{"formula": "orthorhombic intermetallic SnIn", "sg": "Imma", "xc": "r²SCAN", "remark": "doubtful: it includes the strain energy of another functional's geometry", "energy relative to the ordered C2/m structure [meV per atom]": 4.112}
{"formula": "monoclinic yttrium scandium nitride YScN2", "sg": "P2/m", "xc": "PET-MAD-S 1.6+D3(BJ) (machine-learned potential)", "energy relative to the ordered C2/m structure [meV per atom]": 34.65}